Simulation summary

Ga3InCd2S8 [C2, monoclinic] by LDA (remark: doubtful: it includes the strain energy of another functional's geometry) => energy of mixing from CdIn2S4 and CdGa2S4 in the Ama2 structure -11.03 meV/atom
Cd2In3GaS8 [C2] by LDA (remark: doubtful: it includes the strain energy of another functional's geometry) => energy of mixing from CdIn2S4 and CdGa2S4 in the Ama2 structure 1.931 meV/atom